DFT results

[ωB97X-D3(BJ)] gaseous Ru(OC6H5)(EtCp): net dipole moment = 2.80 D
[scalar-relativistic r²SCAN] an isolated pair of neutral Kr and Sr atoms, lowest electronic state found, positive if the Sr end is positive: dipole moment at a separation of 0.7 Å = 0.78 D, dipole moment at a separation of 0.8 Å = 0.75 D, dipole moment at a separation of 0.9 Å = 0.66 D, dipole moment at a separation of 1 Å = -0.35 D, dipole moment at a separation of 1.1 Å = -0.21 D, dipole moment at a separation of 1.2 Å = -1.30 D
[PBE0-D3(BJ)] gaseous NbF4(NHMe): magnitude of the dipole moment = 3.02 D, HOMO level = -8.24 eV, calculated HOMO–LUMO gap = 5.33 eV, vibrational zero-point energy = 166.3 kJ mol⁻¹, S⦵(298 K) = 402 J/(mol K), wavenumber of the strongest IR-active mode in the harmonic approximation = 679 cm-1
[scalar-relativistic r²SCAN] two-atom system of uncharged S and Zr in free space, lowest state found, a positive value means Zr is the positive end of the dipole: dipole moment at a separation of 0.2 Å = 0.09 D, dipole moment at a separation of 0.25 Å = -1.00 D, dipole moment at a separation of 0.3 Å = -2.39 D, dipole moment at a separation of 0.35 Å = -3.51 D, dipole moment at a separation of 0.4 Å = -1.17 D, dipole moment at a separation of 0.45 Å = 2.53 D
[scalar-relativistic r²SCAN] two-atom system of uncharged Cu and Re in free space, lowest state found, a positive value means Re is the positive end of the dipole: dipole moment at a separation of 0.35 Å = -1.53 D, dipole moment at a separation of 0.4 Å = 1.22 D, dipole moment at a separation of 0.45 Å = 2.44 D, dipole moment at a separation of 0.5 Å = 2.93 D, dipole moment at a separation of 0.6 Å = 2.30 D, dipole moment at a separation of 0.7 Å = 2.75 D
[ωB97M-V without VV10//ωB97X-D3(BJ)] gaseous SnCl4(OH2), name: aquatetrachlorotin: net dipole moment = 4.06 D
[PBE0-D3(BJ)] gaseous Mg(SiMe3)2: magnitude of the dipole moment = 0.00 D, HOMO level = -5.46 eV, calculated HOMO–LUMO gap = 4.40 eV, vibrational zero-point energy = 582.4 kJ mol⁻¹, S⦵(298 K) = 550 J/(mol K), wavenumber of the strongest IR-active mode in the harmonic approximation = 848 cm-1
[ωB97X-D3(BJ)] gaseous Al(OSi(CH3)(OSiH3)2)(CH3)2: net dipole moment = 1.23 D
[scalar-relativistic r²SCAN] an isolated pair of neutral N and Ag atoms, lowest electronic state found, positive if the Ag end is positive: dipole moment at a separation of 1 Å = -1.69 D, dipole moment at a separation of 1.1 Å = -0.95 D, dipole moment at a separation of 1.2 Å = -0.13 D, dipole moment at a separation of 1.3 Å = 0.69 D, dipole moment at a separation of 1.4 Å = 1.44 D, dipole moment at a separation of 1.5 Å = 2.08 D
[PBE0-D3(BJ)] gaseous PF4: magnitude of the dipole moment = 0.49 D, HOMO level = -7.95 eV, calculated HOMO–LUMO gap = 4.45 eV, vibrational zero-point energy = 31.2 kJ mol⁻¹, S⦵(298 K) = 303 J/(mol K), wavenumber of the strongest IR-active mode in the harmonic approximation = 858 cm-1
[ωB97M-V without VV10//ωB97X-D3(BJ)] gaseous SnMe3(dmae), name: (2-dimethylaminoethoxo)trimethyltin: net dipole moment = 2.63 D
[ωB97M-V without VV10//ωB97X-D3(BJ)] gaseous Rh(hfac)(C2H4), name: (ethylene)(hexafluoroacetylacetonato)rhodium: net dipole moment = 2.27 D
[PBE0-D3(BJ)] gaseous SiH3N(C(CH3)(NCH(CH3)2))(CH(CH3)2): molecular dipole = 3.18 D, HOMO energy = -6.26 eV, calculated HOMO-LUMO gap = 5.91 eV, E_ZPE = 710.4 kJ mol⁻¹, standard absolute entropy, 298 K = 501 J/(mol K)
[scalar-relativistic r²SCAN] two-atom system of uncharged S and Lu in free space, lowest state found, a positive value means Lu is the positive end of the dipole: dipole moment at a separation of 1.2 Å = -0.70 D, dipole moment at a separation of 1.3 Å = -0.77 D, dipole moment at a separation of 1.4 Å = -0.13 D, dipole moment at a separation of 1.5 Å = 1.26 D, dipole moment at a separation of 1.6 Å = 2.40 D, dipole moment at a separation of 1.8 Å = 3.91 D
[PBE0-D3(BJ)] gaseous [CaBr2]2: magnitude of the dipole moment = 11.03 D, HOMO level = -7.14 eV, calculated HOMO–LUMO gap = 4.81 eV, vibrational zero-point energy = 10.5 kJ mol⁻¹, S⦵(298 K) = 455 J/(mol K), wavenumber of the strongest IR-active mode in the harmonic approximation = 238 cm-1
[ωB97M-V without VV10//ωB97X-D3(BJ)] gaseous RuClBr, name: bromochlororuthenium: net dipole moment = 0.11 D
[ωB97M-V without VV10//ωB97X-D3(BJ)] gaseous MoO2I2, name: diiododioxomolybdenum: net dipole moment = 1.64 D
[PBE0-D3(BJ)] gaseous BH2(NEtMe): magnitude of the dipole moment = 2.03 D, HOMO level = -7.39 eV, calculated HOMO–LUMO gap = 7.19 eV, vibrational zero-point energy = 350.4 kJ mol⁻¹, S⦵(298 K) = 331 J/(mol K), wavenumber of the strongest IR-active mode in the harmonic approximation = 2645 cm-1
[ωB97M-V without VV10//ωB97X-D3(BJ)] gaseous SnH2(vinyl), name: dihydrido(vinyl)tin: net dipole moment = 0.68 D
[ωB97M-V without VV10//ωB97X-D3(BJ)] gaseous Mo(OH)3, name: trihydroxomolybdenum: net dipole moment = 1.11 D
[ωB97M-V without VV10//ωB97X-D3(BJ)] gaseous SiHCl, name: chlorosilylene: net dipole moment = 1.09 D, mean static electronic polarisability = 6.90 Å³
[scalar-relativistic r²SCAN] an isolated pair of neutral He and Sb atoms, lowest electronic state found, positive if the Sb end is positive: dipole moment at a separation of 0.8 Å = -1.91 D, dipole moment at a separation of 0.9 Å = -1.83 D, dipole moment at a separation of 1 Å = -1.71 D, dipole moment at a separation of 1.1 Å = -1.60 D, dipole moment at a separation of 1.2 Å = -1.48 D, dipole moment at a separation of 1.3 Å = -1.37 D
[PBE0-D3(BJ)] gaseous Ag(dmap), dmap: 1-dimethylamino-2-propoxo: magnitude of the dipole moment = 5.02 D, HOMO level = -5.59 eV, calculated HOMO–LUMO gap = 3.54 eV, vibrational zero-point energy = 448.6 kJ mol⁻¹, S⦵(298 K) = 420 J/(mol K), wavenumber of the strongest IR-active mode in the harmonic approximation = 2979 cm-1
[PBE0-D3(BJ)] gaseous SnEt3: magnitude of the dipole moment = 0.51 D, HOMO level = -5.19 eV, calculated HOMO–LUMO gap = 2.82 eV, vibrational zero-point energy = 508.8 kJ mol⁻¹, S⦵(298 K) = 457 J/(mol K), wavenumber of the strongest IR-active mode in the harmonic approximation = 3029 cm-1